{"compound": "NaLiMnTa3O8", "space_group": "R3m", "method": "DFT-PBE", "remark": "doubtful: it includes the strain energy of another functional's geometry", "E_mix (ref. Li2MnTa3O8 and Na2MnTa3O8, both R3m) [meV atom⁻¹]": 1.729}